complex formed between HCl and SiH(NH2)3 in the gas phase before they react to yield H2 and SiCl(NH2)3, singlet; second reactant: a molecular model of a hydride on nitride; surface modeled: silicon nitride
functional: PW6B95-D3(BJ)//ωB97X-D3(BJ)
remark: not checked against measurements
H − H(separated reactants) at 298 K: -30.2 kJ mol⁻¹

HF adsorbed on Cl-terminated Ge(100)-(2×1) with one Cl per dimer atom, coverage 0.78 per nm², intact
functional: RPBE-D3//r2SCAN+rVV10
remark: not checked against measurements
adsorption energy (negative if bound): -0.23 eV

Ru(0001) (clean surface), reaction [C4H4S]* + Ru(tmm)(CO)3 → [C4H4S]Ru(tmm)(CO)2* + CO (Ru(tmm)(CO)3 = tricarbonyl(trimethylenemethane)ruthenium) at a full inhibitor layer of thiophene (bound by thiophene → C4H4S*; 2.5 per nm²), 1.57 nm² cell
functional: r2SCAN+rVV10
remark: not checked against measurements; an unconfirmed saddle
transition-state energy relative to the separated reactants: -0.23 eV
activation barrier from the adsorbed state: 0.63 eV

Ba-doped SrTiO3 perovskite (3 Ba replacing Sr per 4 f.u.), lowest arrangement found, stress-free, space group Pm, pseudocubic axes a ≤ b ≤ c, single domain at 0 K and fixed strain
functional: PBEsol
remark: the same calculation in r2SCAN+rVV10 missed its lab check; a lower form of the perovskite cell exists; seems to include a switch that may be irreversible; the cell is polar, so this may be a frozen ferroelectric's response; omits the quantum motion that keeps real SrTiO3 non-polar
ε_r along a between E = −1 and +1 MV/cm: 270
induced polarization along the a axis at 1 MV/cm for the stiffer field polarity: 5.81 μC cm⁻²
dielectric energy density under 1 MV/cm applied in the less polarizable sense along a: 2.65 J/cm³
electric-field-induced polarisation at 1 MV/cm along the softer of the ±a directions: 41.85 μC cm⁻²
a-axis stored energy density U at 1 MV/cm for the softer polarity: 3.84 J/cm³

elementary step RuCl4(ads) + H(ads) → RuCl3(ads) + HCl(ads) on CsCl-type RuSi(110) with Ru/Si termination
functional: harmonic transition-state theory on optB88-vdW//rev-vdW-DF2
remark: the same calculation in rev-vdW-DF2 missed its lab check on barriers; only an estimate, as no saddle converged
log10 of the forward reaction rate per site in s⁻¹ at unit coverages and 200 °C: 2.7
log10 of the forward reaction rate per site in s⁻¹ at unit coverages and 300 °C: 4.6
log10 of the forward reaction rate per site in s⁻¹ at unit coverages and 400 °C: 6.0
log10 k_b (s⁻¹ per site, unit coverages) at 300 °C: 10.1

gaseous Co(acac)⁺, quartet, cation of: (acetylacetonato)cobalt
functional: ωB97X-D3(BJ)
central atom–ligand distance d(Co–O): 1.837 Å
O-Co-O bond angle: 104 deg

the Si adatom on Pt-terminated I4/mmm Pt2Si(101), ideal cut, lowest-energy termination
functional: r2SCAN + transition-state theory with r2SCAN vibrations
remark: this method missed its lab check on pure metals' adatoms; this ideal face wouldn't be stable in equilibrium
log10 of the defect diffusivity perpendicular to [010] in cm²/s at 300 °C: -5.9
log10 surface mass diffusivity δD [cm³/s], stoichiometric crystal, across [010], 100 °C: -29.2
log10 surface mass diffusivity δD [cm³/s], stoichiometric crystal, across [010], 300 °C: -22.6
log10 surface mass diffusivity δD [cm³/s], stoichiometric crystal, across [010], 400 °C: -20.7

a free-standing (101) film of 2 cation layers cut from tetragonal (P42/nmc) HfO2, indexed on a 3.6 × 3.6 × 5.2 Å cell, with 4 H2O taken up on each face per 45 Å² cell
functional: r2SCAN+rVV10
remark: not checked against measurements
polymorph energy of the bulk from which the slab was cut, measured from the monoclinic (P21/c) bulk: 127.8 meV per cation

θ-aluminum oxide (space group C2/m, #12), V_Al center, charge 0, spin 3/2, on the Al site with 4 O at a mean 1.77 Å, about C2 symmetry, nucleus: Al with 6 O at 1.82 to 1.95 Å, part of the defect, 3.58 Å from the atom with the most spin
functional: r2SCAN on HSE06 geometries
remark: the ground state is unsure
aluminum-27 nuclear quadrupole coupling eQV_zz/h: 5.98 MHz
Voronoi atomic spin population ρ: -0.009 electrons

dissociative electron attachment to gas-phase Mo(O2CH) giving Mo⁻ + O2CH
functional: ωB97M-V//ωB97X-D3(BJ)
remark: not checked against measurements
thermodynamic threshold energy at 0 K: 3.18 eV

a-Ir20Al80, melt-quenched, atoms at rest
functional: PBEsol + Kubo-Greenwood
remark: the same calculation in r2SCAN missed its lab check on glasses; a learned potential made the glass
residual resistivity: 164 μΩ cm

a-In–Ga–Zn–O with cation ratio In:Ga:Zn = 4:1:1, O atom (neighbours In at 2.10 Å (which has 5 O), In at 2.12 Å (5 O), In at 2.12 Å (5 O), In at 2.52 Å (6 O); 2.74 Å from the defect) at an O vacancy (charge +2; the missing O was bonded to 3 In and 1 Zn; nearest metals In at 2.3 Å, In at 2.4 Å, In at 2.4 Å, Zn at 2.7 Å and Ga at 3.6 Å)
functional: r²SCAN
remark: not checked against measurements; a learned potential made the glass; includes a lasting rearrangement of the glass; without the cell's charged background, about 0.2 eV higher per unit of positive charge; with the core hole its sign may differ
initial-state O 1s binding energy relative to the average for oxygen in the defect-free film: 0.49 eV
O 1s binding energy shift without final-state effects, relative to the same atom in the absence of the defect: 0.58 eV

gas-phase electron-impact dissociative ionization e + TaCl4(NSi2H6) → TaCl3(NSi2H6)⁺ + Cl + 2e
functional: ωB97M-V//ωB97X-D3(BJ)
remark: not checked against measurements
thermodynamic threshold energy at 0 K: 10.31 eV

bare TiN(100), reaction BuSH → SH* + C4H9* (BuSH = butanethiol), 1.16 nm² cell, gas at 10 Pa
functional: transition-state theory on r2SCAN+rVV10
remark: this method missed its lab check on sticking probabilities; the product can fall back, so it assumes a further step that takes 1 s; with estimated vibrations
base-10 logarithm of the per-site net rate in s⁻¹ at 150 °C, assuming no competing reactions: 1.0
base-10 logarithm of the per-site net rate in s⁻¹ at 250 °C, assuming no competing reactions: 0.8
base-10 logarithm of the per-site net rate in s⁻¹ at 350 °C, assuming no competing reactions: -0.6
base-10 logarithm of the per-site net rate in s⁻¹ at 450 °C, assuming no competing reactions: -2.3

NH2/NH-terminated amorphous Si3N4 (4.3 NH2/nm², 4.3 NH/nm²), reaction N-H* + SiMe3(NHSiMe3) → N-SiMe3* + SiMe3(NH2) (SiMe3(NHSiMe3) = hexamethyldisilazane), 1.16 nm² cell
functional: HSE06-D3(BJ)//r2SCAN+rVV10
remark: not checked against measurements; its edge-sharing tetrahedra may be unusually reactive; one patch of a glass that a learned potential made; the slab has a lower form
reaction energy with the products still adsorbed, referenced to the separated reactants: -1.23 eV
ΔE_r for non-interacting reactants going to non-interacting products: -0.30 eV
E_des of the gaseous product: 0.93 eV

Hf0.5Zr0.5O2:Co (6.25 cat%) in the monoclinic P21/c phase with compensating V_O on 3.12% of sites, stress-free, one quasi-random Hf15Zr15Co2O62 cell
functional: HSE06
remark: not checked against measurements
calculated band-gap energy (counting any defect levels): 4.5 eV

hydroxylated m-ZrO2(-111) slab carrying 4.5 bridging OH per nm², reaction O-H* + Ru(EtCp)2 → O-Ru(EtCp)* + EtCpH (Ru(EtCp)2 = bis(ethylcyclopentadienyl)ruthenium) at a full inhibitor layer of bis(dimethylamino)dimethylsilane (bound by SiMe2(NMe2)2 + H* → SiC4H12N* + C2H7N; 2.3 per nm²), 1.33 nm² cell, gas at 10 Pa
functional: transition-state theory on rev-vdW-DF2//r2SCAN+rVV10
remark: not checked against measurements; from a constrained structure, not a true saddle; the reference layer relaxed to a lower form; with estimated vibrations
log10(k/s⁻¹) from the adsorbed state at 250 °C: -53.6

gaseous InMe2Cl, name: chlorodimethylindium
functional: CCSD(T)//ωB97X-D3(BJ)
remark: not checked against measurements
IP_vert: 9.82 eV
AIE: 9.00 eV
adiabatic electron affinity (EA_a): 0.85 eV
vertical detachment energy of the anion: 1.74 eV

gaseous GeH2(NH3)
functional: PBE0-D3(BJ)
dipole moment μ: 4.79 D
HOMO level: -5.63 eV
calculated ΔE_HOMO-LUMO: 4.59 eV
ZPVE: 136.8 kJ mol⁻¹
standard molar entropy S°_m(298 K): 284 J/(mol K)
harmonic wavenumber of the strongest infrared band: 1863 cm⁻¹

gas-phase dissociation CH3CF=CH2⁺ → CH2=CF⁺ + CH3, parent molecule: 2-fluoropropene
functional: ωB97M-V//ωB97X-D3(BJ)
remark: not checked against measurements
energy change on dissociation at 0 K: 3.83 eV

low-density amorphous InGaZnO4 (5.24 g/cm³), Zn atom (neighbours O at 1.94, 2.06 and 2.17 Å; H at 1.61 Å; nearest metal Zn at 2.89 Å; 1.61 Å from the defect) at an O vacancy holding two H (charge 0; as two H on metals; the missing O was bonded to 2 Ga and 2 Zn; nearest metals Ga at 1.8 Å, Zn at 2.1 Å, Ga at 2.7 Å, Zn at 2.7 Å and Zn at 3.6 Å)
functional: r2SCAN ΔSCF
remark: not checked against measurements; a learned potential made the glass; includes a lasting rearrangement of the glass
Zn 2p XPS binding energy shift vs. the mean over Zn atoms in the defect-free film: -0.29 eV

SiCl2CH2CHCH2 adsorbed on Ni/Si-terminated NiSi(111)
functional: RPBE//rev-vdW-DF2
remark: the same calculation in rev-vdW-DF2 missed its lab check
formation energy relative to CH4(g), SiH4(g), HCl(g) and H2(g): 0.90 eV

gas-phase reaction TeMePh → TeMe + Ph
functional: PBE0-D3(BJ)
Te-C bond length to the leaving ligand in the reactant: 2.103 Å
total Mayer-Wiberg bond order to the leaving ligand: 0.99
relaxed force constant of the bond that breaks: 243 N/m
net charge on the dissociating ligand in the undissociated reactant from Bader analysis: -0.30 e
bond snapping energy (electronic, unrelaxed fragments): 303 kJ mol⁻¹

the reactant complex of the gas-phase oxidative addition Ru(dmbd)(CO)2 + SiH2Cl2 → RuH(SiHCl2)(dmbd)(CO)2, singlet; dmbd: 2,3-dimethylbutadiene
functional: PBE0-D3(BJ)//ωB97X-D3(BJ)
remark: not checked against measurements
H − H(separated reactants) at 298 K: -56.8 kJ mol⁻¹